Calculated properties

r2SCAN+rVV10 run on CsCuCl2 in #119 finished: ΔEf = -1.47 eV atom⁻¹